r2SCAN run on LaRh2P2 (space group P4/nmm, tetragonal) finished: density = 7.97 g/cm³, energy above competing phases = 0 meV/atom, cohesive energy = 5.55 eV/atom, states at Fermi level = 0.50 per eV per atom
vdW-DF-cx run on CdI2-type PdTe2 finished: density = 8.29 g/cm³, energy above competing phases = -45 meV/atom, states at Fermi level = 0.50 per eV per atom; vs observed: density 8.33 g/cm³ (Cd(OH)2 (C6) type, single crystal, pycnometry)
r2SCAN+rVV10 run on CeNiBi (space group P63/mmc, hexagonal) finished: density = 9.49 g/cm³, energy above competing phases = 151 meV/atom, cohesive energy = 4.55 eV/atom, states at Fermi level = 0.39 per eV per atom
r2SCAN run on delta-AuSn (space group P63/mmc, hexagonal) finished: density = 11.39 g/cm³, energy above competing phases = -43 meV/atom, cohesive energy = 3.47 eV/atom, states at Fermi level = 0.32 per eV per atom; vs observed: density 11.74 g/cm³ (δ, NiAs type)
r2SCAN run on Ra2Pt2H (space group P-6m2, hexagonal) finished: density = 9.71 g/cm³, cohesive energy = 4.01 eV/atom, states at Fermi level = 0.364 per eV per atom
r2SCAN+rVV10 run on BaSnF4 (space group P4/nmm, tetragonal) finished: density = 5.49 g/cm³, energy above competing phases = -40 meV/atom, cohesive energy = 4.93 eV/atom; vs observed: density 5.15 g/cm³ (tetragonal, X-ray density)
r2SCAN run on TiMo2B6 (space group R-3m, rhombohedral) finished: density = 6.48 g/cm³, energy above competing phases = 88 meV/atom, cohesive energy = 6.46 eV/atom, states at Fermi level = 0.43 per eV per atom
r2SCAN+rVV10 run on Na3TlI4 (space group I4/mmm, tetragonal) finished: density = 4.54 g/cm³, energy above competing phases = 31 meV/atom, cohesive energy = 2.70 eV/atom
r2SCAN+rVV10 run on Bi2O2Se (space group I4/mmm, tetragonal) finished: density = 9.58 g/cm³, energy above competing phases = -70 meV/atom, cohesive energy = 3.81 eV/atom
r2SCAN run on Zr2SnH3 (space group P-3m1, trigonal) finished: density = 6.54 g/cm³, energy above competing phases = 84 meV/atom, cohesive energy = 4.11 eV/atom, states at Fermi level = 0.29 per eV per atom
PBE run on YRhPb (space group P-62m, hexagonal) finished: density = 9.94 g/cm³, energy above competing phases = -82 meV/atom, cohesive energy = 4.94 eV/atom, states at Fermi level = 0.67 per eV per atom
PBE run on HfAu (space group P4/nmm) finished: density = 15.85 g/cm³, energy above competing phases = -27 meV/atom, cohesive energy = 5.27 eV/atom, states at Fermi level = 0.51 per eV per atom
r2SCAN run on rock salt EuO finished: density = 8.67 g/cm³, energy above competing phases = -105 meV/atom, cohesive energy = 5.54 eV/atom, states at Fermi level = 0.47 per eV per atom; vs observed: density 8.2 g/cm³
r2SCAN run on Li2Ni2O3 (space group Pmmm, orthorhombic) finished: density = 4.61 g/cm³, energy above competing phases = 107 meV/atom, cohesive energy = 4.43 eV/atom
r2SCAN+rVV10 run on GaZrSe (space group P4/nmm, tetragonal) finished: density = 6.93 g/cm³, cohesive energy = 5.01 eV/atom, states at Fermi level = 0.489 per eV per atom
r2SCAN+rVV10 run on CeP2 (space group P21/c, monoclinic) finished: density = 5.22 g/cm³, energy above competing phases = -11 meV/atom, cohesive energy = 5.02 eV/atom, states at Fermi level = 0.38 per eV per atom